DFT results

HSE06 on r2SCAN geometries run on SiC in P6_3mc, He interstitial at the Si-core 90° basal Shockley partial dislocation, 4H polytype, Burgers vector 1/3⟨1-100⟩, line along ⟨11-20⟩, glide plane (0001), core structure: glide set, with the single-period reconstruction, one defect per 12.3 Å of line (remark: the same calculation in r2SCAN missed its lab check in Si; the clean core has a lower form, which was corrected for) finished: defect–dislocation interaction energy at defect charge q = 0, with attraction counted as positive = 0.59 eV
HSE06 on r2SCAN geometries run on Ge in Fd-3m, Fe dopant on the Ge lattice site at the Shockley partial with 30° between its line and Burgers vector, Burgers vector 1/6⟨112⟩, line along ⟨110⟩, glide plane (111), core structure: glide set, with its core atoms paired along the line, one defect per 16.1 Å of line (remark: the same calculation in r2SCAN missed its lab check in Si; an electronic state is unsure) finished: defect–dislocation interaction energy at defect charge q = -1, with attraction counted as positive = 0.76 eV